With HSE06 hybrid DFT, we obtain for a (001) film of RhAsTe (about 12 Å thick, with Bi for the outermost As) a calculated E_g^dir of 0.592 eV.
With HSE06 hybrid DFT, we obtain for the (010) surface plane of BeZnTe2 (Cm) (4.1 Å film) an average nearest-neighbor distance ⟨d_NN⟩ of 2.413 angstrom, a slab thickness d between the centres of the outermost atoms of 2.737 angstrom and a closest atom–atom distance of 2.344 angstrom.
Calculations on Au replacing Se in β-indium monoselenide (P63/mmc) (1 in 16) with r²SCANh yield a calculated E_LUMO − E_HOMO of 0.000 eV.
Calculations on Al replacing Si (site 4 of 9) in Sn2GeSi9 (Pmm2) (1 in 36) with optB86b-vdW (remark: doubtful: it includes the strain energy of another functional's geometry) yield a substitution energy E_sub of 0.43 eV.
With rev-vdW-DF2, we obtain for a neutral vacant Se site (site 5 of 5) in TaPt2SSe5 (P3m1) (36-atom cell) a DOS within ~0.4 eV of E_F of 0.334 states/eV per atom.
With r2SCAN meta-GGA, we obtain for the (11-20) surface plane of RbAuTe (P63/mmc) (4.7 Å film) a surface energy per unit area of 0.16 J m⁻².
With r²SCAN+SOC, we obtain for the (11-20) surface of Y5N (R-3m) (5.2 Å film) a DOS within ~0.2 eV of E_F of 1.639 states/eV per atom.
With DFT (PBEsol), we obtain for the (100) surface plane of Y2AuSi2 (P4/mbm) (10.2 Å film) a DOS within ~0.2 eV of E_F of 0.535 states/eV per atom.
With sX-LDA, we obtain for Ba2PdS (Imma) a calculated band gap of 0.15 eV.
With DFT-LDA, we obtain for a neutral vacant Si site (site 3 of 7) in Si13C (Imm2) (28-atom cell) (remark: doubtful) a total spin moment per cell of 0.370 Bohr magnetons and a maximum site-projected spin moment of 0.078 Bohr magnetons.
Calculations on a neutral Se vacancy (site 2 of 2) in MgCd5Se2Te4 (P3m1) (36-atom cell, from the pure elements) with DFT (PBEsol) yield an E_f of 2.77 eV.
With AM05, we obtain for the (100) surface plane of Mn4RhCo3 (I4/mmm) (4.0 Å film) a work function of 3.71 eV.
With DFT (PBEsol), we obtain for TiCo2P2 (I4/mmm) (remark: doubtful: it relaxed to a cell whose proportions differ from the given one's by over 8%) a DOS within ~0.4 eV of E_F of 0.708 states/eV per atom, a DOS spin polarization near E_F of 7.38 % and a maximum site-projected spin moment of 0.368 Bohr magnetons.
Calculations on a freestanding sheet of NiTe (nickel(II) telluride) (R3m) (3 layers) with HSE06+D3(BJ) yield a work function of 4.94 eV.
Calculations on a neutral vacant Hf site (site 2 of 2) in Hf4VC5 (R-3m) (30-atom cell) with vdW-DF2 yield a DOS within ~0.4 eV of E_F of 0.280 states/eV per atom.
With DFT (PBEsol), we obtain for a (101) slab of Zr2TiZn3 (about 12 Å thick ({310} on the underlying cubic axes), with Cd for the outermost Zn) (remark: doubtful: the cells may be in different spin or electronic states, so their differences needn't come from the stated change) a net spin moment of 0.11 μ_B/atom.